First-principles data

[RPA@r2SCAN] tetragonal CaYPd2 (No. 123): formation energy = -0.78 eV/atom
[r2SCAN meta-GGA] orthorhombic FeGa2 (No. 47): formation energy = -0.11 eV/atom
[r2SCAN+D3(BJ)] monoclinic CaBi2O4 (No. 12): formation energy = -1.88 eV/atom
[r2SCAN meta-GGA] monoclinic YSc2In3Se6 (No. 12): formation energy = -1.41 eV/atom
[optB86b-vdW] tetragonal MgCd2Hg2Se5 (No. 119): formation energy = -0.52 eV/atom
[DFT-LDA] trigonal Pd2GaAl2 (No. 164): formation energy = -0.73 eV/atom
[DFT-LDA] rhombohedral Sb2Al2PAs3 (No. 160): formation energy = -0.01 eV/atom
[PET-OMat-S (machine-learned potential)] orthorhombic MnNiIrPt (No. 47): formation energy = -0.20 eV/atom